First-principles data

CdCsTe₃Tm (Cmcm) | hybrid DFT (HSE06) (remark: 4f levels left out) | computed energy gap: 2.28 eV [experiment: band gap 2.01 eV (orthorhombic)]
Mn₂S₄Zn (Fd3̄m) | DFT (r2SCAN) | computed energy gap: 0.00 eV
Co₁₂P₇Y₂ (P6̄) | DFT (r2SCAN) | computed energy gap: 0.00 eV
Ga₂Ni₃Sc (C2/m) | DFT (r2SCAN) | computed energy gap: 0.00 eV